DFT results

[LDA] MgZn2O3 (Cm, #8), (001) in-plane biaxial strain of +1%: electron effective mass = 0.22 electron masses
[PBE] Cs4ZnCl6 (Im-3m, #229): hole mass (harmonic mean over directions) = 3.110 m_e, shear modulus (Hill average) = 6.28 GPa, Young's modulus (Hill average) = 15.63 GPa, elastic constant C11 = 16.51 GPa, elastic constant C12 = 7.10 GPa
[r²SCAN] Ca2ZrTiO6 (Pmm2, #25) (remark: doubtful: it includes the strain energy of another functional's geometry): formation energy = -3.44 eV per atom
[r²SCAN] InLiO (P4/mmm, #123): density of states within about 0.2 eV of the Fermi level = 0.129 states/eV per atom
[LDA] CoBN2 (P-6m2, #187) (remark: doubtful: it relaxed to a cell whose proportions differ from the given one's by over 8%): density of states at the Fermi level = 0.393 states/eV per atom, mean Fermi velocity = 5.596 10⁵ m/s
[LDA] Hf2CoIr3Si4 (C222, #21) (remark: doubtful: it includes the strain energy of another functional's geometry): formation energy = -0.86 eV per atom
[PBE+rVV10L] Sr2ZrHfO6 (Fm-3m, #225): hole mass (harmonic mean over directions) = 1.247 m_e
[PET-MAD-S 1.6 (machine-learned potential)] lithium nitrate (R-3c, #167), [11-20] axis strained by +1%, remaining dimensions unchanged: energy relative to the unstrained cell = 0.326 meV/atom, uniaxial stress, positive in tension = 1.042 GPa
[r²SCAN] LiCuVF6 (P321, #150): calculated gap between filled and empty bands at the mesh's k-points, which can be wider than the band gap (0 if under 0.1 eV) = 0.00 eV
[PBE] sinoite (disilicon dinitride oxide), +0.5% [001] uniaxial strain: static dielectric constant = 6.2; vs expt.: unstrained Si2N2O (orthorhombic, Cmc21): static permittivity 6.1 (ceramic, sintered with Li2O additive)
[r²SCAN] RuPd (P4/mmm, #123): lattice constant a = 2.688 Å, lattice constant c = 3.933 Å, density = 12.13 g/cm³, mean distance to the nearest neighbour = 2.688 Å, shortest distance from Ru to another atom = 2.688 Å
[PBEsol+D3(BJ)] InAlPSb (Pmm2), +2.4% uniaxial strain along [001]: calculated smallest direct gap = 0.296 eV
[r2SCAN+D3(BJ)] SbP, sheet, +4.5% biaxial strain in its plane (remark: doubtful): ionization energy = 4.73 eV
[PBE+D3] MgSnO2 (P4mm, #99), external pressure of 2 GPa: calculated smallest direct gap = 1.641 eV
[WC] ZrTi3Si4 (P21/m, #11): calculated band gap = 0.00 eV
[r²SCAN] Na4CuPdF8 (P-1, #2), (001) in-plane biaxial strain of +2.4%: largest spin moment on one atom = 0.760 μB, energy relative to the unstrained cell = 3.231 meV/atom, mean in-plane stress, positive in tension = 1.623 GPa